Simulation summary

We ran r²SCAN on ordered InP0.4Sb0.6 in Immm and found that its near-Fermi-level density of states (DOS, window half-width ≈ 0.2 eV) is 0.505 states/eV per atom.
We ran HSE06+D3(BJ) on Bi2Te3-type indium sesquitelluride (at 0.5 GPa) and found that its near-Fermi-level density of states (DOS, window half-width ≈ 0.2 eV) is 0.168 states/eV per atom.
When TiW2Mn in P4/nmm (+2.4% isotropic strain within the (001) plane) is calculated with PBEsol, the near-Fermi-level density of states (DOS, window half-width ≈ 0.2 eV) is 0.566 states/eV per atom, the energy relative to the unstrained structure is 22.48 meV per atom and the mean in-plane normal stress in the tension-positive convention is 10.34 GPa.
We ran HSE06 on Ru3Te2 in R32 and found that its near-Fermi-level density of states (DOS, window half-width ≈ 0.2 eV) is 0.585 states/eV per atom.